Compound  System  Functional  Remark  Ea from the adsorbed state [eV]  Energy of the TS referenced to the separated reactants [eV]  Reverse activation energy from the adsorbed products [eV]
α-cristobalite SiO2(101) with 4.9 F per nm²  ligand transfer F* + Htfac → tfac* + HF (tfac = trifluoroacetylacetonate), which hands tfac to a top Si atom (originally bonded to 3 O and 1 F), 1.63 nm² cell  HSE06-D3(BJ)//r2SCAN+rVV10  r2SCAN+rVV10 missed its lab check on barriers  1.35  0.84  0.07